| Compound | Case | Functional | Remark | Result |
|---|---|---|---|---|
| amorphous phase of In-Ga-Zn-O with 2:1:1 cation stoichiometry | O atom (of a hydroxyl; neighbours Zn at 2.07 Å (which has 4 O), Zn at 2.07 Å (4 O), In at 2.45 Å (4 O); H at 0.971 Å; 0.97 Å from the defect) at interstitial H (charge -1; as a hydroxyl; nearest metals Zn at 2.4 Å, Zn at 2.4 Å, Ga at 2.8 Å, In at 2.9 Å and Ga at 3.0 Å) | HSE06 ΔSCF on r²SCAN geometries | a learned potential made the glass; it may ionize in a larger cell; metals trap two of the electrons, and in HSE06 such forms are almost never as stable as charge +1; without the cell's charged background, about 0.2 eV higher per unit of positive charge | O 1s core-level binding energy shift relative to the O average in the defect-free film 0.24 eV |
| alpha-Al2O3 | zirconium atom occupying an aluminum lattice site next to a zirconium atom occupying an aluminum lattice site (Zr_{Al}–Zr_{Al}), charge -2, atom: O with 2 Al at 1.72 to 1.81 Å and 2 Zr at 2.11 to 2.13 Å, 2.1 Å from the defect | r²SCAN ΔSCF | such values missed their lab check | O 1s core-electron binding energy shift (ΔCEBE) relative to the pristine lattice -2.08 eV; initial-state component of the oxygen 1s XPS chemical shift, referenced to the defect-free host -1.85 eV; final-state relaxation contribution to the O 1s BE shift from the perfect-lattice value -0.23 eV |
| hydroxylated hexagonal La2O3(0001) (10.0 OH/nm²) | O atom (bonded to C, and to La of the surface; accepting an H bond from O) of intact adsorbed acetylacetone (enol), adsorbed at a surface density of 0.83 × 10¹⁴ per cm² | PBEsol ΔSCF on r²SCAN+rVV10 geometries | its lab check passed, but had no case like this; one of several forms of this termination; the surface is metastable, as it has a lower form; the substrate's O line converged slowly; at best metastable, as a reacted form is lower; a bond of the surface opens; a little less sure, as it converged slowly | O 1s relative binding energy (substrate line set to zero) 2.22 eV |
| amorphous In-Zn-O with In:Zn = 1:2 | O atom (of a hydroxyl; neighbours Zn at 1.92 Å (which has 4 O), In at 2.14 Å (4 O); H at 0.984 Å; 0.98 Å from the defect) at interstitial H (charge -1; as a hydroxyl; nearest metals Zn at 2.4 Å, Zn at 2.4 Å, In at 2.6 Å, In at 2.7 Å and Zn at 2.7 Å) | LAK ΔSCF on r²SCAN geometries | a learned potential made the glass; it may ionize in a larger cell; metals trap two of the electrons, and in HSE06 such forms are almost never as stable as charge +1; includes a lasting rearrangement of the glass; without the cell's charged background, about 0.2 eV higher per unit of positive charge | O 1s core-level binding energy shift relative to the O average in the defect-free film 1.52 eV |